DFT results

## clean Si(001)-2x1, one subsurface As just under the site, reaction GeH4(g) → GeH3* + H* (dissociative adsorption) at the two atoms of one dimer (bare Si and bare Si), 2.36 nm² cell
transition-state theory on r2SCAN+rVV10 results
remark: this method missed its lab check on barriers
log10(rate/s⁻¹) per free site from the gas at 1 Torr, 400 °C: 2.4
log10(rate/s⁻¹) per free site from the gas at 1 Torr, 600 °C: 2.6
log10(rate/s⁻¹) per free site from the gas at 1 Torr, 800 °C: 2.7
log10(rate/s⁻¹) per free site from the gas at 1 Torr, 1000 °C: 2.8
log10 of the surface reaction rate constant in s⁻¹, starting from the adsorbed state, at 400 °C: 9.4
log10 of the surface reaction rate constant in s⁻¹, starting from the adsorbed state, at 600 °C: 10.1

## (2×1)-reconstructed Ge(100) surface with each dimer atom capped by a single H, etch step (*Ge)2(*GeH)GeH + HBr(g) → (*Ge)2GeHBr + *GeH2 (HBr breaking the Ge-Ge dimer bond), 1.28 nm² cell
transition-state theory on rev-vdW-DF2//r2SCAN+rVV10 results
remark: r2SCAN+rVV10 missed its lab check on barriers; a lower path may exist
log10(r/s⁻¹) for barrier crossing per vacant site from the gas at 1 Torr and 25 °C: -11.5
log10(r/s⁻¹) for barrier crossing per vacant site from the gas at 1 Torr and 250 °C: -5.2
log10(r/s⁻¹) for barrier crossing per vacant site from the gas at 1 Torr and 600 °C: -1.7
log10 k (k in s⁻¹, reaction from the adsorbed state, 25 °C): -4.7
log10 k (k in s⁻¹, reaction from the adsorbed state, 250 °C): 2.5

## otherwise H-covered Si(001)-2×1, with one Ga atom just under the site, reaction Ge2H6(g) → GeH3* + GeH3* (dissociative adsorption) at the two atoms of one dimer (bare Si and bare Si), 2.36 nm² cell
transition-state theory on RPBE//r2SCAN+rVV10 results
remark: r2SCAN+rVV10 missed its lab check on barriers
log10(rate/s⁻¹) per free site from the gas at 1 Torr, 400 °C: -3.4
log10(rate/s⁻¹) per free site from the gas at 1 Torr, 600 °C: -2.1
log10(rate/s⁻¹) per free site from the gas at 1 Torr, 800 °C: -1.3
log10(rate/s⁻¹) per free site from the gas at 1 Torr, 1000 °C: -0.6

## HfO₂(001) (monoclinic phase, bare surface), etch step CF4(g) → CF3 (on 1 Hf and 1 O) + F (on 2 Hf) (CF4 breaking its C-F bond), 1.06 nm² cell
transition-state theory on RPBE//r2SCAN+rVV10 results
remark: not checked against measurements; the surface is metastable, as it has a lower form
log10(rate/s⁻¹) per free site, from the gas at 1 Torr and 25 °C: -33.6
log10(rate/s⁻¹) per free site, from the gas at 1 Torr and 250 °C: -18.3
log10(rate/s⁻¹) per free site, from the gas at 1 Torr and 600 °C: -10.0